DFT results

crystal; case; functional; remark; d_min of the H atom (bond to Ta) [Å]; net atomic charge of H from Bader analysis [e]
interstitial H in a stack of amorphous SiO2 between TaN(001) electrodes with 4.0 extra O per nm²; 3.2 Å deep in the electrode from interface 1, areal density 8.0×10¹³ cm⁻²; DFT (r2SCAN); one site in one model; 1.780; -0.51